DFT results

formula & space group & case & functional & remark & result \\
\hline
single tungsten adatom on suspended monolayer WS₂ (1H polytype) without defects & - & as adsorbed & r2SCAN+rVV10 & - & Bader charge of W 0.62 e; Hirshfeld moment of W 4.04 μB; net spin moment 6 μB; shortest W-S distance 2.42 Å; shortest W-W distance 3.06 Å \\
cubic-derived (Fm-3m) HfO₂ (111) film with 2 layers of metal ions and vacuum on both sides & - & uncovered surfaces & HSE06 on r2SCAN+rVV10 geometries & not checked against measurements; the k-mesh can miss a band edge & electron affinity (from the bulk band edge, mean of both faces) 2.33 eV \\
W-doped SnO₂ (P42/mnm, 6.25% of Sn sites substituted, 1.7×10²¹ cm⁻³) & - & periodically doped with neutral impurities, r2SCAN cell parameters from before doping, excluding SOC & HSE06 on r2SCAN geometries & not checked against measurements; dopant states pin the Fermi level, so the carrier count is an estimate & band velocity relative to the undoped band's (corrected for the array's band folding, conduction band, at the level that one electron per dopant would reach) 0.97; spectral weight kept by the unfolded band (conduction band, at the level that one electron per dopant would reach) 94 %; share of the band on W (conduction band, at the level that one electron per dopant would reach) 1.0 %; share of the band on the replaced atom before doping (conduction band, at the level that one electron per dopant would reach) 3.3 % \\
GaSb & F-43m & Sb on Ga's site at the coherent twin boundary on (111), a rotation twin, charge 0 & PBEsol on r2SCAN geometries & not checked against measurements & segregation energy (on the site nearest the fault plane, negative if bound) -0.075 eV; segregation energy (on the lowest site near the fault, negative if bound) -0.147 eV \\
gas-phase ion-pair formation e⁻ + SiMe(OEt)2 → SiMe(OEt)⁺ + OEt⁻ + e⁻ & - & - & ωB97M-V//ωB97X-D3(BJ) & not checked against measurements & thermochemical threshold energy at 0 K 9.41 eV \\
V_O–2H complex near the interface of a-Al₂O₃ on a-InGaZnO₄ & - & in the amorphous InGaZnO₄, 0.7 Å away from interface 2 & HISS & one site in one model; not checked against measurements & binding energy (positive if bound) relative to 2 free H atoms (charge +1 before and after) 4.55 eV; binding energy (positive if bound) relative to 2 free H atoms (charge 0 before and after) 5.09 eV \\
perovskite SrHfO3 with 1 Ca for Hf and 1 O vacancy in 8 formula units & - & lowest arrangement found, stress-free, space group P1, pseudocubic axes a ≤ b ≤ c, single domain at 0 K and fixed strain & GGA-PBEsol & the same calculation in r2SCAN+rVV10 missed its lab check; the cell is polar, so this may be a frozen ferroelectric's response & mean static permittivity 32.2; static permittivity along a 35.6; static permittivity along b 33.1; static permittivity along c 28.0 \\
gaseous germanium tetrafluoride (GeF4) & - & Ge atom (bonded to 4 F), isolated, in vacuum & PBEsol ΔSCF on r2SCAN+rVV10 geometries & a 3p hole stands in for the 3d one & core-level Ge 3d5/2 binding energy (from the vacuum level, calibrated to one measured line) 40.90 eV; core-level Ge 3d5/2 binding-energy shift (relative to Ge bonded to 4 H in gaseous GeH4) 4.05 eV \\
organosilicate glass (SiCOH) with CH3/Si = 2/3 (Si₂₇C₁₈O₄₅H₅₄ model) & - & reaction Si-CH3 + HCl → Si-Cl + CH4 of one molecule with one Si-CH3 bond, product geometry after breaking one typical 1.84 Å bond that joined the target Si (neighbors: 3 O, 1 C) to the leaving C (neighbors: 3 H, 1 Si, angles to this bond 107°, 112° and 113°) & r2SCAN+rVV10 & the glass is a bond-switching model & Bader charge of the attacked Si 3.20 e; Bader charge of the molecule's Cl -0.77 e \\
gas-phase protolysis Mo(CH2CHCH2)Cp(CO)2 + HCl → MoCpCl(CO)2 + CH3CHCH2 & - & - & ωB97X-D3(BJ) & - & transition-state entropy at 298 K and 1 bar (relative to the separated reactants, singlet path, step 1 of 2) -144.0 J/(mol K); zero-point contribution to the transition-state enthalpy (relative to the separated reactants, singlet path, step 1 of 2) 1.4 kJ/mol \\
alpha-Ga₂O₃ & - & Na substituting for Ga, q = -2, defect density 1×10²⁰ cm⁻³, RTA at 300 K, without phonon-carrier scattering & PBEsol (partly with r2SCAN force constants) + T-matrix and Boltzmann transport & the same calculation in r2SCAN missed its lab check on dopants that give free carriers; the defect's scattering is probably a little low & phonon frequency (below which 50% of the heat is carried) 2.4 THz; phonon mean free path (below which 50% of the heat is carried) 66 nm \\
Cu₂O(100) surface bearing 5.6 bridging OH groups per nm², representing the native oxide of copper & - & reaction O-H* + MoOF4 → O-MoF4(OH)*, in-plane cell area 1.43 nm² & rev-vdW-DF2//r2SCAN+rVV10 & r2SCAN+rVV10 missed its lab check on barriers; an electron probably moves on adsorption & activation barrier (from the adsorbed state) 1.16 eV \\
ZrHfO₄ & Cmmm & Cr substituting for Hf & r2SCAN with HSE06 band edges & less sure for a partly filled d or f shell; a charge may not be stable; the carriers may be the host's own; the host's gap may be too narrow; this method missed its lab check & transition level above valence band (-2/-3) 5.11 eV; transition level below conduction band (-2/-3) 0.19 eV \\
OH-terminated amorphous Al₂O₃ (7.2 OH nm⁻²) & - & tricarbonyl(trimethylenemethane)ruthenium adsorbed on a full inhibitor layer of bis(dimethylamino)dimethylsilane (bound by SiMe2(NMe2)2 + H* → SiC4H12N* + C2H7N; 1.8 per nm²), 1.11 nm² supercell, gas pressure 10 Pa & transition-state theory on optB88-vdW//r2SCAN+rVV10 & not checked against measurements; one patch of a glass that a learned potential made; the slab has a lower form; with estimated vibrations & log10 of the equilibrium fractional coverage by the intact molecule, ignoring reactions (250 °C) -7.5 \\
amorphous InGaZnO_x (In/Ga/Zn molar ratio 3/2/1) & - & O atom (bonded to 3 In; 2.87 Å from the defect) at an O vacancy (charge 0; the missing O was bonded to 2 In and 1 Ga; nearest metals In at 1.7 Å, In at 1.8 Å, Ga at 2.4 Å, In at 3.0 Å and Ga at 3.4 Å) & r2SCAN meta-GGA & not checked against measurements; a learned potential made the glass; with the core hole its sign may differ & initial-state O 1s binding-energy shift (relative to its element's mean in the defect-free film) -0.38 eV; initial-state O 1s binding-energy shift (relative to the same atom without the defect) 0.14 eV \\
phi-In₂Ag & - & J ∥ [111̄] on (101), single crystal, Fuchs-Sondheimer-type diffuse surfaces with p = 0 & r2SCAN + a Boltzmann size-effect model & not checked against measurements; its bulk resistivity comes from a calculation that missed its lab check & square-wire resistivity at 295 K (5 nm wide) 27.4 μΩ cm; square-wire resistivity at 295 K (10 nm wide) 20.3 μΩ cm; square-wire resistivity at 295 K (20 nm wide) 16.6 μΩ cm \\
loss of one H atom from adsorbed CH₃C(CH)CH₃ to the Ru(101̄5) surface, leaving CH₃C(C)CH₃* and H* & - & - & optB88-vdW//rev-vdW-DF2 & not checked against measurements & reaction energy (each species adsorbed separately) -0.40 eV \\
polar orthorhombic Hf₀.₅Zr₀.₅O₂ (space group 29) with a cation-site Ce fraction of 3.12% & - & σ = 0, Zr₁₆Hf₁₅CeO₆₄ SQS (one configuration), monodomain, direction 1 = longest axis, direction 3 = +P defined from the fluorite structure & r2SCAN+rVV10 & not checked against measurements & elastic constant C11 387 GPa; elastic constant C22 399 GPa; elastic constant C33 385 GPa; elastic constant C23 131 GPa; elastic constant C13 116 GPa; elastic constant C12 152 GPa \\
gas-phase reaction Te(NEtMe)2 → TeH(NEtMe) + MeN=CHMe & - & - & transition-state theory on ωB97M(2)//PBE0-D3(BJ) & not checked against measurements & log10 of the high-pressure rate constant in s⁻¹ (200 °C) -8.6; log10 of the high-pressure rate constant in s⁻¹ (300 °C) -4.7; log10 of the high-pressure rate constant in s⁻¹ (400 °C) -1.9 \\
wurtzite GaN containing 33.3 at.% ytterbium relative to total cations & - & cell and ions relaxed to zero stress, one Ga₃₂Yb₁₆N₄₈ SQS cell, single ferroelectric domain & DFT-LDA & the same calculation in r2SCAN+rVV10 missed its lab check & piezoelectric constant d33 16.5 pm/V; piezoelectric constant d31 -6.8 pm/V; piezoelectric constant d15 -4.7 pm/V; piezoelectric constant d33,f of a clamped film (along c) 8.67 pm/V \\
dissociative ionization of gaseous ScF by electron impact to form Sc⁺ + F + 2 e⁻ & - & - & ωB97M-V//ωB97X-D3(BJ) & not checked against measurements; spin-contaminated & thermochemical threshold energy at 0 K 12.58 eV \\
adlayer of tmm on Ru/Si-terminated CsCl-type RuSi(110) & - & 0.97 nm² cell, tmm: trimethylenemethane & r2SCAN+rVV10//rev-vdW-DF2 & not checked against measurements & mean formation energy per adsorbate (1.0 per nm², against CH4(g) and H2(g)) 3.92 eV; mean formation energy per adsorbate (2.1 per nm², against CH4(g) and H2(g)) 3.94 eV; mean formation energy per adsorbate (3.1 per nm², against CH4(g) and H2(g)) 4.12 eV; mean formation energy per adsorbate (4.1 per nm², against CH4(g) and H2(g)) 4.67 eV; mean formation energy per adsorbate (5.1 per nm², against CH4(g) and H2(g)) 5.20 eV \\
amorphous InGaZnO4 & - & Ga atom (bonded to 4 O; 3.40 Å from the defect) at an O vacancy holding two H (charge 0; as two H on metals; the missing O was bonded to 2 In, 1 Ga and 1 Zn; nearest metals In at 2.1 Å, Zn at 2.2 Å, Ga at 2.3 Å, In at 2.6 Å and Zn at 3.0 Å) & r2SCAN meta-GGA & not checked against measurements; a learned potential made the glass; with the core hole its sign may differ & initial-state Ga 1s binding-energy shift (relative to its element's mean in the defect-free film) 0.11 eV; initial-state Ga 1s binding-energy shift (relative to the same atom without the defect) 0.02 eV \\
clean strained-Ge (001) surface (2×1, −3.0% in-plane strain) & - & neutral C atom on Ge's site, in-plane supercell area 1.20 nm² & r2SCAN+rVV10 & includes a rearrangement of the surface & mean length of the C atom's bonds to the host (in the second atomic layer) 2.04 Å \\
bare anatase TiO₂(001) & - & etch step F2(g) → F (on 1 O and 2 Ti) + F (on 1 Ti) (F2 breaking its F-F bond), 1.28 nm² slab cell & ωB97M-V//r2SCAN+rVV10 & not checked against measurements & reaction energy (from the separated reactants to the product) -3.54 eV \\
amorphous In-Zn oxide (In:Zn = 5:1) & - & O atom (bonded to 3 In and 1 Zn at 2.06 to 2.16 Å), defect-free, quenched sample 1 & LAK on r2SCAN geometries & such values missed their lab check; a learned potential made the glass & quadrupole coupling C_Q of ¹⁷O -1.81 MHz \\
amorphous InGaZnO_x (In/Ga/Zn molar ratio 2/1/1) & - & Ga atom (neighbours O at 1.91, 1.95, 1.98 and 2.02 Å; H at 1.67 Å; nearest metal Ga at 2.89 Å; 1.67 Å from the defect) at an O vacancy holding one H (charge +1; as H on metal; the missing O was bonded to 2 Ga and 1 Zn; nearest metals Ga at 1.9 Å, Zn at 1.9 Å, Ga at 2.4 Å, Ga at 2.4 Å and Ga at 3.4 Å) & r2SCAN meta-GGA & such values missed their lab check; a learned potential made the glass & quadrupole coupling C_Q of ⁷¹Ga 6.0 MHz; field-gradient asymmetry η 0.73 \\
wurtzite GaN with 6.25% Ca on the cation sublattice compensated by V_N on 2.08% of N sites & - & 0 GPa, one Ga₄₅Ca₃N₄₇ quasirandom supercell, spatially uniform +P to −P switching through P6_3/mmc & r2SCAN meta-GGA & not checked against measurements & switching barrier 411.6 meV per formula unit; energy of the reversed state relative to the start, with the dopants left in place 1.2 meV per formula unit; spontaneous polarization (half the charge switched along c) 125.3 μC/cm² \\
3C-SiC & F4̄3m & Sr substituting for Si & r2SCAN meta-GGA & the spin is unsure & unpaired electrons (charge +1) 3; unpaired electrons (charge 0) 2; unpaired electrons (charge -1) 1; local moment on the Sr atom (charge +1, in its PAW sphere) 0.41 μB; local moment on the Sr atom (charge 0, in its PAW sphere) 0.27 μB; local moment on the Sr atom (charge -1, in its PAW sphere) 0.14 μB \\
layer of atomic O on the Si-terminated CoSi2(111) surface & - & O at a coverage of 4.0 × 10¹⁸ atoms m⁻² & RPBE on rescaled rev-vdW-DF2 geometries & the same calculation in rev-vdW-DF2 missed its lab check on pure metals; the thin clean slab is slightly more stable with its upper planes slid & mean adsorption energy per O atom (O taken from gaseous H2O minus H2, negative if exothermic) 0.05 eV \\
Al₃Sc (L12, Cu3Au structure type), Σ5 (210)[001] symmetric tilt GB, Ag on Sc site & - & Γ = 1/1.12 atoms/nm² & RPBE & not checked against measurements & Rice-Wang change in the work of separation per solute atom (negative if embrittling) (solute at its most stable site on either fracture surface) -0.30 eV \\
Cu substitution for Si at the (112)[11̄0] symmetric tilt GB in C11b-type WSi₂ & - & Γ = 1/0.82 atoms/nm² & r2SCAN meta-GGA & not checked against measurements & Rice-Wang change in the work of separation per solute atom (negative if embrittling) (solute at its most stable site on either fracture surface) 0.74 eV; change in the work of separation per area (solute at its most stable site on either fracture surface) 0.14 J/m²; free-surface segregation energy from a substitutional site in bulk WSi2 (negative if bound) (solute at its most stable site on either fracture surface) 0.23 eV \\